First-principles data

DFT-r2SCAN predicts that an O atom (bonded to 2 Ga and 1 Zn at 1.81 to 1.91 Å) in InGaZnO$_4$ quenched into the amorphous state at 270 K ps⁻¹ (undefected host, quenched structure no. 3) (remark: such values missed their lab check; a learned potential made the glass) has a quadrupole coupling C_Q of ¹⁷O of 4.79 MHz and a field-gradient asymmetry η of 0.84. RPBE//rev-vdW-DF2 predicts that the reaction MoI* → Mo* + I* on Mo/N-terminated β-Mo2N(001) has an activation barrier from the adsorbed reactant of 0.10 eV. PBEsol ΔSCF on r2SCAN+rVV10 geometries gives an O atom (in a molecule with no bond to the surface; bonded to H and C; donating an H bond to O) of intact adsorbed tBuCOOH on amorphous SiO2 with 4.1 OH per nm² (coverage 0.69 per nm²) (remark: not checked against measurements; one small patch, and a learned potential made the glass; the surface is metastable, as it has a lower form) a core-level O 1s binding-energy shift (relative to O bonded to H and C in gaseous tBuCOOH) of -0.43 eV. DFT-r2SCAN gives an O atom (bonded to 2 In, 1 Ga and 1 Zn; 3.24 Å from the defect) at an O vacancy (charge +2; the missing O was bonded to 2 In, 1 Ga and 1 Zn; nearest metals Zn at 1.9 Å, Ga at 2.0 Å, In at 2.4 Å, In at 2.6 Å and Ga at 3.3 Å) in amorphous mixed oxide of indium, gallium and zinc in the atomic proportions 2:1:2 (remark: such values missed their lab check; a learned potential made the glass; the sign means little, as η is near 1) a quadrupole coupling C_Q of ¹⁷O of 2.80 MHz and a field-gradient asymmetry η of 0.99. PBEsol on r2SCAN geometries predicts that Mo migration by the vacancy mechanism in Ta (Im-3m) (on Ta's site, paired with a vacancy of Ta) (remark: the same calculation in r2SCAN missed its lab check on differences between solutes) has an activation energy of diffusion with equilibrium vacancies of 4.50 eV and an activation energy of diffusion at a fixed vacancy concentration of 1.22 eV. DFT-PBEsol predicts that a perovskite superlattice with SrTiO$_3$ and BaTiO$_3$ layered parallel to the (111) plane (3 and 1 cation planes in turn, stress-free, space group Cm, pseudocubic axes a ≤ b ≤ c) (remark: the same calculation in r2SCAN+rVV10 missed its lab check; the cell is polar, so this may be a frozen ferroelectric's response; its symmetry isn't settled; omits the quantum motion that keeps real SrTiO3 non-polar) has a soft-mode frequency along a of 6 cm-1, a soft-mode frequency along b of 6 cm-1, a soft-mode frequency along c of 96 cm-1, a soft-mode share of the ionic permittivity along a of 0.33, a soft-mode share of the ionic permittivity along b of 0.27 and a soft-mode share of the ionic permittivity along c of 0.44. DFT-r2SCAN predicts that CoSi$_2$ (Fm$\bar{3}$m) (fluorite-type structure, under a constant hydrostatic pressure of 8 GPa, in shear on (001) along [110], other stresses relaxed, stress and strain counted from the hydrostatic state) (remark: past the first instability in r2SCAN) has a true shear stress (at 28% shear strain) of 26.4 GPa, a true shear stress (at 31.5% shear strain) of 29.7 GPa, a true shear stress (at 35% shear strain) of 32.0 GPa, a true shear stress (at 38.5% shear strain) of 32.4 GPa and a true shear stress (at 42% shear strain) of 31.4 GPa. B2GP-PLYP-D3(BJ)//ωB97X-D3(BJ) predicts that the gas-phase ion-pair formation e⁻ + GaMe2Et → GaMeEt⁺ + CH3⁻ + e⁻ (remark: not checked against measurements) has a thermochemical threshold energy at 0 K of 9.00 eV.